Calculated properties

We ran r2SCAN on Mn incorporated on the Li sublattice in TiCu3LiTe4 (P-43m) (site fraction 1/4) and found that its net magnetic moment of the simulation cell (spin only) is 4 Bohr magnetons.

We ran rSCAN on Re substituting for Zn (site 1 of 3) in 6H-ZnS (P63mc) (1 in 18) and found that its net magnetic moment of the simulation cell (spin only) is 1 Bohr magnetons and its maximum local spin moment is 0.567 Bohr magnetons.

We ran revTPSS on vanadium incorporated on the Cu sublattice in 2H-CuScO2 (P63/mmc) (25% V doping) (remark: doubtful: the moment doesn't fit the electron count, so bands are partly filled on this k-mesh) and found that its net magnetic moment of the simulation cell (spin only) is 2.12 Bohr magnetons and its maximum local spin moment is 1.733 Bohr magnetons.

When Bi substituting for Ba in Ba2NbIrO6 (Fm-3m) (1 in 8) is calculated with PBEsol (remark: doubtful), the net magnetic moment of the simulation cell (spin only) is 0.116 Bohr magnetons and the maximum local spin moment is 0.033 Bohr magnetons.

We ran r2SCAN+D3(BJ) on a neutral Te antisite on the In site (site 4 of 4) in Ga4In4Se7Te (P1) (32-atom supercell) and found that its net magnetic moment of the simulation cell (spin only) is 1 Bohr magnetons and its maximum local spin moment is 0.335 Bohr magnetons.

We ran HSE06 on Bi substituting for Mn (5-fold site) in Mn3N2 (I4/mmm) (1 in 24) and found that its net magnetic moment of the simulation cell (spin only) is 0.910 Bohr magnetons and its maximum local spin moment is 3.662 Bohr magnetons.

When a neutral Ti monovacancy in GaTiF6 (R-3) (32-atom supercell) is calculated with HSE06, the net magnetic moment of the simulation cell (spin only) is 0.000 Bohr magnetons and the maximum local spin moment is 0.000 Bohr magnetons.

We ran PBEsol on Si incorporated on the B sublattice (site 2 of 2) in LuCa4B3O10 (Cm) (site fraction 1/6) and found that its net magnetic moment of the simulation cell (spin only) is 1 Bohr magnetons and its maximum local spin moment is 0.100 Bohr magnetons.

We ran HSE06+SOC on Co substituting for Zr in ZrTe5 (Cmcm) (1 in 6) (remark: doubtful: the moment doesn't fit the electron count, so bands are partly filled on this k-mesh) and found that its net magnetic moment of the simulation cell (spin only) is 2.725 Bohr magnetons, its maximum local spin moment is 2.352 Bohr magnetons and its magnitude of the largest atomic orbital magnetic moment is 0.130 Bohr magnetons.

We ran PBEsol on Bi incorporated on the Te sublattice in Ga2CdSe2Te2 (C2) (site fraction 1/10) and found that its net magnetic moment of the simulation cell (spin only) is 0.926 Bohr magnetons and its maximum local spin moment is 0.200 Bohr magnetons.

When a neutral Sr monovacancy in SrCsN9 (C2/c) (44-atom supercell) is calculated with PBEsol, the net magnetic moment of the simulation cell (spin only) is 2 Bohr magnetons and the maximum local spin moment is 0.134 Bohr magnetons.

When Se incorporated on the Cl sublattice in InBaLiCl6 (P312) (16.7% Se doping) is calculated with AM05, the net magnetic moment of the simulation cell (spin only) is 1 Bohr magnetons and the maximum local spin moment is 0.489 Bohr magnetons.